{"formula": "cubic ruthenium metal (Ru)", "sg": "#225", "case": "(110) slab, 4.0 Å thin film", "xc": "r2SCAN meta-GGA", "density of states within about 0.2 eV of the Fermi level [states/eV per atom]": 1.482}
{"formula": "CdHg2SeTe2", "sg": "Imm2", "xc": "HSE06 hybrid DFT", "remark": "doubtful: the gap is so narrow that the bands may be inverted", "mean electron mass [m_e]": 0.02}
{"formula": "metallic rhodium (Rh)", "case": "Co_{Rh} defect, on 1 of 27 sublattice sites", "xc": "r2SCAN meta-GGA", "lattice constant a [Å]": 3.793, "mean distance from the doped site to its 12 nearest neighbours [Å]": 2.659, "change in volume per atom [%]": -0.519}
{"formula": "orthorhombic Nb8Ir", "sg": "#69", "xc": "DFT (PBEsol)", "lowest optical phonon at the zone centre (negative if imaginary) [cm⁻¹]": 116.1}
{"formula": "rhombohedral Hf3Zr4VN8", "sg": "#166", "case": "neutral v_{N} defect (next to 3 Hf and 3 Zr), 32-atom supercell", "xc": "DFT (PBEsol)", "density of states within about 0.4 eV of the Fermi level [states/eV per atom]": 0.336, "spin polarisation near the Fermi level [%]": 2.44, "net spin moment of the cell [μB]": 2.986, "largest spin moment on one atom [μB]": 1.378}
{"formula": "Ti4SiC2S", "sg": "P-6m2", "case": "neutral S vacancy, 32-atom cell, from the pure elements", "xc": "HSE06 hybrid DFT", "remark": "doubtful: it includes the strain energy of another functional's geometry", "defect formation energy [eV]": 3.74}
{"formula": "GaAl3BAs5", "sg": "Imm2", "case": "(100) surface, 7.7 Å film", "xc": "HSE06 hybrid DFT", "electron affinity [eV]": 4.32}
{"formula": "cubic Sc4C3", "sg": "#220", "case": "Ti_{Sc} defect, on 1 of 32 sublattice sites", "xc": "rev-vdW-DF2", "remark": "doubtful: it includes the strain energy of another functional's geometry", "substitution energy [eV]": 0.38}
{"formula": "Pd3PtCu4", "sg": "Im-3m", "xc": "PET-OMAD-S (machine-learned potential)", "energy of formation [eV/atom]": -0.11}
{"formula": "tetragonal Ta3WMn2(110)", "sg": "#123", "case": "8.7 Å thin film", "xc": "MACE-MPA-0 (machine-learned potential)", "surface energy [J/m2]": 2.60}
{"formula": "La2CrGa6", "sg": "Fm-3m", "case": "(110) surface, 6.3 Å film", "xc": "r2SCAN meta-GGA", "remark": "not the ground state", "net moment [μB/atom]": 0.47}
{"formula": "kotulskite (palladium monotelluride)", "sg": "#194", "case": "(11-20) slab, 8.3 Å thin film", "xc": "vdW-DF3-opt1", "surface energy [J/m2]": 0.70}